Simulation summary

HSE06 on r2SCAN geometries run on amorphous gallium zinc oxide with an atomic Ga:Zn ratio of 1:1, Zn atom (neighbours O at 1.88, 1.98, 1.99 and 2.05 Å; nearest metal Zn at 2.83 Å; 4.65 Å from the defect) at an O vacancy (charge +1; the missing O was bonded to 1 Ga and 3 Zn; nearest metals Zn at 1.6 Å, Zn at 1.7 Å, Zn at 2.4 Å, Ga at 3.1 Å and Ga at 3.3 Å) (remark: not checked against measurements; a learned potential made the glass; the isotropic part lacks core polarization; this form is never the stable one in HSE06) finished: ⁶⁷Zn isotropic hyperfine parameter A_iso = 9.1 MHz, ⁶⁷Zn hyperfine coupling Axx (smallest-magnitude principal value) = 8.6 MHz, principal ⁶⁷Zn hyperfine coupling constant of intermediate magnitude = 8.9 MHz, ⁶⁷Zn hyperfine principal value (largest in magnitude) = 9.9 MHz
r2SCAN run on amorphous InGaZnO4 (cooled at 3 K/ps), Zn atom (neighbours O at 1.85, 1.91 and 2.00 Å; nearest metal Ga at 2.87 Å; 1.99 Å from the defect) at an O vacancy (charge +1; the missing O was bonded to 2 In, 1 Ga and 1 Zn; nearest metals Ga at 1.6 Å, Zn at 2.0 Å, In at 2.1 Å, In at 2.5 Å and Zn at 3.3 Å) (remark: not checked against measurements; a learned potential made the glass; the isotropic part lacks core polarization; this form is never the stable one in HSE06) finished: ⁶⁷Zn isotropic hyperfine parameter A_iso = 40.1 MHz, ⁶⁷Zn hyperfine coupling Axx (smallest-magnitude principal value) = 29.4 MHz, principal ⁶⁷Zn hyperfine coupling constant of intermediate magnitude = 35.9 MHz, ⁶⁷Zn hyperfine principal value (largest in magnitude) = 55.0 MHz
r2SCAN run on amorphous oxide with a metal composition of In:Ga:Zn = 1:3:2, Zn atom (neighbours O at 1.86 and 1.89 Å; nearest metal Ga at 2.79 Å; 1.39 Å from the defect) at an O vacancy holding one H (charge 0; as H on metal; the missing O was bonded to 2 Ga and 1 Zn; nearest metals Zn at 1.4 Å, Ga at 1.9 Å, Ga at 2.3 Å, Zn at 3.1 Å and Zn at 3.7 Å) (remark: not checked against measurements; a learned potential made the glass; the isotropic part lacks core polarization; this form is never the stable one in HSE06) finished: ⁶⁷Zn isotropic hyperfine parameter A_iso = 178 MHz, ⁶⁷Zn hyperfine coupling Axx (smallest-magnitude principal value) = 164 MHz, principal ⁶⁷Zn hyperfine coupling constant of intermediate magnitude = 172 MHz, ⁶⁷Zn hyperfine principal value (largest in magnitude) = 197 MHz
r2SCAN run on amorphous oxide with a metal composition of In:Ga:Zn = 1:3:6, Zn atom (neighbours O at 1.88, 1.92, 2.00 and 2.00 Å; nearest metal Ga at 2.81 Å; 4.59 Å from the defect) at an O vacancy (charge +1; the missing O was bonded to 2 Ga and 1 Zn; nearest metals Ga at 1.6 Å, Ga at 1.8 Å, Zn at 2.5 Å, Ga at 3.4 Å and Zn at 3.5 Å) (remark: not checked against measurements; a learned potential made the glass; the isotropic part lacks core polarization; this form is never the stable one in HSE06) finished: ⁶⁷Zn isotropic hyperfine parameter A_iso = 5.6 MHz, ⁶⁷Zn hyperfine coupling Axx (smallest-magnitude principal value) = 4.6 MHz, principal ⁶⁷Zn hyperfine coupling constant of intermediate magnitude = 4.9 MHz, ⁶⁷Zn hyperfine principal value (largest in magnitude) = 7.2 MHz
LAK on r2SCAN geometries run on amorphous indium zinc oxide with an atomic In:Zn ratio of 1:2, Zn atom (neighbours O at 1.89, 1.95 and 1.99 Å; nearest metal Zn at 2.58 Å; 1.8 Å from the defect) with the most spin in its sphere at an O vacancy (charge +1; the missing O was bonded to 3 In and 2 Zn; nearest metals Zn at 1.8 Å, In at 2.2 Å, In at 2.4 Å, Zn at 2.5 Å and In at 2.7 Å) (remark: not checked against measurements; a learned potential made the glass; it may ionize in a larger cell; the isotropic part lacks core polarization; this form is never the stable one in HSE06) finished: ⁶⁷Zn isotropic hyperfine parameter A_iso = 216 MHz, ⁶⁷Zn hyperfine coupling Axx (smallest-magnitude principal value) = 206 MHz, principal ⁶⁷Zn hyperfine coupling constant of intermediate magnitude = 207 MHz, ⁶⁷Zn hyperfine principal value (largest in magnitude) = 236 MHz
LAK on r2SCAN geometries run on amorphous gallium zinc oxide with an atomic Ga:Zn ratio of 1:2, Zn atom (neighbours O at 1.96, 1.98, 1.99 and 2.02 Å; nearest metal Zn at 2.91 Å; 2.9 Å from the defect) at interstitial H (charge 0; as H on metal; nearest metals Zn at 1.6 Å, Zn at 1.7 Å, Ga at 2.6 Å, Zn at 2.7 Å and Zn at 2.9 Å) (remark: a learned potential made the glass; the structure isn't a minimum in HSE06; the isotropic part lacks core polarization; this form is never the stable one in HSE06) finished: ⁶⁷Zn isotropic hyperfine parameter A_iso = -8.1 MHz, ⁶⁷Zn hyperfine coupling Axx (smallest-magnitude principal value) = -7.4 MHz, principal ⁶⁷Zn hyperfine coupling constant of intermediate magnitude = -8.0 MHz, ⁶⁷Zn hyperfine principal value (largest in magnitude) = -8.7 MHz
HSE06 on r2SCAN geometries run on amorphous oxide with a metal composition of In:Ga:Zn = 1:4:1, Zn atom (neighbours O at 1.82, 1.97 and 1.99 Å; nearest metal Zn at 2.78 Å; 2.02 Å from the defect) at an O vacancy (charge +1; the missing O was bonded to 1 Ga and 2 Zn; nearest metals Ga at 1.8 Å, Zn at 2.0 Å, Zn at 2.3 Å, Ga at 3.2 Å and Ga at 3.5 Å) (remark: not checked against measurements; a learned potential made the glass; the isotropic part lacks core polarization; this form is never the stable one in HSE06) finished: ⁶⁷Zn isotropic hyperfine parameter A_iso = 54.0 MHz, ⁶⁷Zn hyperfine coupling Axx (smallest-magnitude principal value) = 48.3 MHz, principal ⁶⁷Zn hyperfine coupling constant of intermediate magnitude = 52.7 MHz, ⁶⁷Zn hyperfine principal value (largest in magnitude) = 60.9 MHz
HSE06 on r2SCAN geometries run on amorphous gallium zinc oxide with an atomic Ga:Zn ratio of 1:5, Zn atom (neighbours O at 1.96, 1.97, 1.99 and 2.07 Å; H at 1.73 Å; nearest metal Zn at 2.93 Å; 1.73 Å from the defect) at interstitial H (charge 0; as H on metal; nearest metals Zn at 1.7 Å, Zn at 1.8 Å, Zn at 2.4 Å, Zn at 2.7 Å and Zn at 3.4 Å) (remark: a learned potential made the glass; the structure isn't a minimum in HSE06; the isotropic part lacks core polarization; this form is never the stable one in HSE06) finished: ⁶⁷Zn isotropic hyperfine parameter A_iso = -68.2 MHz, ⁶⁷Zn hyperfine coupling Axx (smallest-magnitude principal value) = -55.1 MHz, principal ⁶⁷Zn hyperfine coupling constant of intermediate magnitude = -62.0 MHz, ⁶⁷Zn hyperfine principal value (largest in magnitude) = -87.6 MHz